Crystal; Space group; Case; Functional; Mean electron effective mass [m_e]
Bi2WO6; C2/m; -4.5% uniaxial strain along [010], other dimensions held; GGA-PBEsol; 1.40
chalcopyrite CuBSe₂; -; at 3 gigapascals; SCAN; 0.41